Computed values

| crystal | space group | system | theory | remark | result |
|---|---|---|---|---|---|
| gas-phase reaction AlMe2(OiPr) → AlHMe2 + Me2CO | - | - | PBE0-D3(BJ) | not checked against measurements | reaction enthalpy at 298 K 189.8 kJ/mol; reaction entropy at 298 K and 1 bar 172 J/(mol K) |
| clean W(110) surface | - | C atom (bonded to H and 2 C, and to W of the surface) of intact adsorbed Ru(EtCp)2, adsorbate coverage of 0.88 per nm² | PBEsol ΔSCF on r2SCAN+rVV10 geometries | not checked against measurements; partly dissociated, with a bond stretched by over 18% | core-level C 1s binding-energy shift (relative to C bonded to H, 2 C and Ru in gaseous Ru(EtCp)2, 1.43, 1.43 and 2.18 Å from its heavy neighbours, after adding the adsorbate-free surface's work function) -1.02 eV |
| gas-phase protolysis Ru(dmpd)2 + HCl → Ru(dmpd)Cl + Hdmpd | - | Hdmpd: 2,4-dimethyl-1,3-pentadiene, dmpd: 2,4-dimethylpentadienyl | ωB97X-D3(BJ) | - | H-C distance (new bond in the second product) 1.10 Å; H-C Mayer bond order (new bond in the second product) 0.96 |
| N2H4 on clean NiAl(110) | - | molecularly adsorbed at 1.08 per nm² | r2SCAN+rVV10 | - | shortest bond from adsorbate N to surface Al 2.06 Å; largest change in N-N bond length on adsorption 0.031 Å; largest change in N-H bond length on adsorption 0.012 Å |
| bixbyite In2O3 | Ia-3 | Fe on In's site, charge 0, spin 5/2, on the In site with 6 O at a mean 2.19 Å, about C2 symmetry, nucleus: In with 6 O at 2.13 to 2.24 Å, 3.83 Å from the atom with the most spin, mean of 2 alike | DD-PBE0 on HSE06 geometries | the sign means little, as η is near 1 | quadrupole coupling eQVzz/h of ¹¹⁵In -103 MHz |
| silicon (100)-(2×1) with a single hydrogen on each dimer atom | - | etch step (*Si)2SiF2 + HF(g) → (*Si)SiF3 + *SiH (HF breaking the Si-Si back bond; once the site has reacted with 1 HF), 1.18 nm² surface cell | transition-state theory on rev-vdW-DF2//r2SCAN+rVV10 | r2SCAN+rVV10 missed its lab check on barriers | log10 of the rate of crossing the barrier in s⁻¹ (from the gas at 1 Torr, per free site, 25 °C) -15.9; log10 of the rate of crossing the barrier in s⁻¹ (from the gas at 1 Torr, per free site, 250 °C) -7.8; log10 of the rate of crossing the barrier in s⁻¹ (from the gas at 1 Torr, per free site, 600 °C) -3.4; log10 of the rate constant of crossing the barrier in s⁻¹ (from the adsorbed state, 25 °C) -10.1; log10 of the rate constant of crossing the barrier in s⁻¹ (from the adsorbed state, 250 °C) -0.6 |
| vacancy-compensated antipolar Pbca-HfO2 (6.25 cation% Gd, 6.25 cation% Sc, 3.12% of O sites vacant) | - | no applied stress, one SQS realization with cell contents Hf28Gd2Sc2O62 | DFT-LDA | not checked against measurements | shortest edge of the pseudocubic cell 4.984 Å; middle edge of the pseudocubic cell 5.051 Å; longest edge of the pseudocubic cell 5.175 Å |
| amorphous InGaZnO4 (a-InGaZnO4) | - | O atom (bonded to 1 In, 1 Ga and 2 Zn; 2.49 Å from the defect) at an O vacancy holding one H (charge -1; as H on metal; the missing O was bonded to 2 In and 2 Zn; nearest metals Zn at 1.6 Å, Zn at 2.2 Å, In at 2.3 Å, In at 2.6 Å and Zn at 3.1 Å) | r²SCAN | such values missed their lab check; a learned potential made the glass; it may ionize in a larger cell; metals trap two of the electrons, and in HSE06 such forms are almost never as stable as charge +1; includes a lasting rearrangement of the glass | quadrupole coupling C_Q of ¹⁷O 1.43 MHz; field-gradient asymmetry η 0.82 |